DFT results

rev-vdW-DF2 run on WPt₄SSe₉ (P3m1) finished: near-Fermi-level density of states (DOS, window half-width ≈ 0.4 eV) = 0.336 states/eV per atom
DFT-LDA run on NbMoSe₅ (P2₁/m) finished: near-Fermi-level density of states (DOS, window half-width ≈ 0.4 eV) = 0.276 states/eV per atom
rVV10 run on Cr₂Ru₅Rh₅ (P4mm), P4mm ordering, 62% unlike pairs finished: near-Fermi-level density of states (DOS, window half-width ≈ 0.4 eV) = 1.159 states/eV per atom
HSE06 hybrid DFT run on sigma-Ta₂Al (P4₂/mnm) finished: near-Fermi-level density of states (DOS, window half-width ≈ 0.4 eV) = 0.425 states/eV per atom
GGA-PBEsol run on Ba3Sr3Pb2SbGe3 (C2) finished: near-Fermi-level density of states (DOS, window half-width ≈ 0.4 eV) = 0.544 states/eV per atom, arithmetic mean of the Voigt and Reuss shear moduli = 20.56 GPa, VRH-averaged elastic modulus E = 51.15 GPa, Voigt-Reuss-Hill Poisson ratio ν_VRH = 0.244, longitudinal sound speed in the polycrystalline material = 3.204 km/s, polycrystalline transverse sound velocity = 1.864 km/s
SCAN run on RaCrS₂ (P4/nmm), spin-unpolarized finished: near-Fermi-level density of states (DOS, window half-width ≈ 0.4 eV) = 1.407 states/eV per atom
mBEEF run on V3Mo13 (Amm2) finished: near-Fermi-level density of states (DOS, window half-width ≈ 0.4 eV) = 0.548 states/eV per atom
optB88-vdW run on Hf₂ZrTaW₄Si₄ (Amm2) finished: near-Fermi-level density of states (DOS, window half-width ≈ 0.4 eV) = 0.689 states/eV per atom
r2SCAN+D3(BJ)-ATM run on CaMg₅GaSn (C2/c) finished: near-Fermi-level density of states (DOS, window half-width ≈ 0.4 eV) = 0.321 states/eV per atom
r2SCAN meta-GGA run on ZrNbPd₁₂Sb₂ (I4/mmm) finished: near-Fermi-level density of states (DOS, window half-width ≈ 0.4 eV) = 0.462 states/eV per atom, arithmetic mean of the Voigt and Reuss shear moduli = 61.74 GPa, VRH-averaged elastic modulus E = 165.8 GPa, elastic modulus C11 = 226.3 GPa, elastic modulus C12 = 146.9 GPa, elastic modulus C13 = 145.7 GPa
HSE06 hybrid DFT run on Sr₄Cu₆AlGa (Fmm2) finished: near-Fermi-level density of states (DOS, window half-width ≈ 0.4 eV) = 0.467 states/eV per atom
r2SCAN meta-GGA run on Fe₂CoNiGe₈ (Immm), biaxially strained by +0.8% in the (010) plane finished: near-Fermi-level density of states (DOS, window half-width ≈ 0.4 eV) = 0.272 states/eV per atom, spin polarization ratio near the Fermi energy = 33.35 %, maximum spin magnetic moment on a single atom = 1.045 μB
GGA-PBEsol run on Na₂VS₂F (C2/m), shear strain of +2.25% between the [010] and [100] directions finished: near-Fermi-level density of states (DOS, window half-width ≈ 0.4 eV) = 0.436 states/eV per atom, strain energy = 0.930 meV/atom, shear stress component = 0.847 GPa
GGA-PBEsol run on In5Ga2As2Sb5 (R3m), at 2 GPa finished: near-Fermi-level density of states (DOS, window half-width ≈ 0.4 eV) = 0.061 states/eV per atom
r2SCAN meta-GGA run on Zr₂₇O₄₉ (P3m1), +1.6% equibiaxial strain in (112̄0), other strain components zero (remark: doubtful: the cells may differ in a second way, such as a distortion that only some of them made, so their differences needn't come from the stated change) finished: near-Fermi-level density of states (DOS, window half-width ≈ 0.4 eV) = 0.128 states/eV per atom, strain energy = 10.88 meV/atom, avg. in-plane stress (+ = tension) = 7.609 GPa
HSE06 hybrid DFT run on Ba₄BiO₆ (R3̄c), biaxially strained by +2.4% in the (101̄0) plane finished: near-Fermi-level density of states (DOS, window half-width ≈ 0.4 eV) = 0.227 states/eV per atom, strain energy = 8.759 meV/atom, avg. in-plane stress (+ = tension) = 2.930 GPa
rMS-RPBEl run on LaOsAl₄ (Pmma) finished: near-Fermi-level density of states (DOS, window half-width ≈ 0.4 eV) = 0.404 states/eV per atom
BLYP run on La₆PAs₅ (C2/m) finished: near-Fermi-level density of states (DOS, window half-width ≈ 0.4 eV) = 0.142 states/eV per atom
GGA-PBEsol run on Mn₂VGa₃ (P4/mmm) finished: near-Fermi-level density of states (DOS, window half-width ≈ 0.4 eV) = 0.560 states/eV per atom, maximum spin magnetic moment on a single atom = 2.531 μB
r2SCAN meta-GGA run on Rh₃Ni₃Ru₂Al₈ (P4/mmm), +1% equibiaxial strain in (001), other strain components zero finished: near-Fermi-level density of states (DOS, window half-width ≈ 0.4 eV) = 0.336 states/eV per atom, strain energy = 3.646 meV/atom, avg. in-plane stress (+ = tension) = 4.391 GPa
r2SCAN meta-GGA run on Nb2WVO8 (Cmmm) (remark: not the ground state) finished: near-Fermi-level density of states (DOS, window half-width ≈ 0.4 eV) = 0.438 states/eV per atom, spin polarization ratio near the Fermi energy = 2.04 %
r2SCAN meta-GGA run on SrCaIrAuIn₄ (P1), biaxially strained by +2% in the (001) plane finished: near-Fermi-level density of states (DOS, window half-width ≈ 0.4 eV) = 0.453 states/eV per atom, strain energy = 5.360 meV/atom, avg. in-plane stress (+ = tension) = 1.749 GPa
HSE06 hybrid DFT run on Pt₂NiPdSe₈ (P1̄), with the lattice vectors of Pt₂NiPdS₈ finished: near-Fermi-level density of states (DOS, window half-width ≈ 0.4 eV) = 0.266 states/eV per atom
HISS run on Zr₄Ta₄SiGe₃ (Pm) finished: near-Fermi-level density of states (DOS, window half-width ≈ 0.4 eV) = 0.378 states/eV per atom